First-principles data

Task: estimate the r2SCAN+rVV10 result for CaEu<sub>2</sub>As<sub>4</sub> [Fdd2].
Answer: density 6.06 g/cm³, energy above competing phases 13 meV/atom, cohesive energy 3.95 eV/atom and states at Fermi level 0.41 per eV per atom

Task: estimate the r2SCAN+rVV10 result for alpha-vanadium pentoxide.
Answer: density 3.50 g/cm³, energy above competing phases 13 meV/atom and cohesive energy 5.94 eV/atom
In the lab, it shows a density of 3.357 g/cm³ and a cohesive energy of 5.56 eV per atom.

Q: What does r2SCAN give for ThSn<sub>2</sub>O<sub>4</sub> [I4/mmm]?
A: The density is 7.50 g/cm³, the energy above competing phases is 72 meV/atom and the cohesive energy is 5.93 eV/atom.

Task: estimate the r2SCAN+rVV10 result for CdTeI<sub>6</sub> [R-3].
Answer: density 5.41 g/cm³, energy above competing phases 71 meV/atom and cohesive energy 1.85 eV/atom

Task: estimate the r2SCAN result for BaAgCuSe2 [Pnma].
Answer: density 6.50 g/cm³, energy above competing phases -1 meV/atom and cohesive energy 3.82 eV/atom

Q: What does r2SCAN+rVV10 give for Ba4Sr12LaAsS16 [I4/m]?
A: The density is 3.96 g/cm³, the energy above competing phases is 28 meV/atom and the cohesive energy is 5.02 eV/atom.

Q: What does r2SCAN+U give for CmTi2O6 [C2/m]?
A: The density is 6.49 g/cm³ and the energy above competing phases is 35 meV/atom.

Task: estimate the r2SCAN result for Ta3Ti2HfYN10 [Amm2].
Answer: density 8.34 g/cm³, energy above competing phases 90 meV/atom and cohesive energy 6.86 eV/atom

Task: estimate the r2SCAN result for KTi5As6 [R-3m, #166].
Answer: density 5.18 g/cm³, energy above competing phases 45 meV/atom, cohesive energy 4.39 eV/atom and states at Fermi level 0.63 per eV per atom

Task: estimate the r2SCAN result for WAs<sub>6</sub>O<sub>12</sub> [R-3].
Answer: density 4.68 g/cm³ and cohesive energy 4.50 eV/atom

Task: estimate the r2SCAN+rVV10 result for ordered Ga<sub>0.2</sub>Al<sub>0.8</sub>Sb [Cmc2<sub>1</sub>].
Answer: density 4.50 g/cm³, energy above competing phases 10 meV/atom and cohesive energy 3.42 eV/atom

Task: estimate the r2SCAN+rVV10 result for La<sub>3</sub>InGa<sub>2</sub>N<sub>6</sub> [Cc].
Answer: density 6.96 g/cm³ and cohesive energy 5.17 eV/atom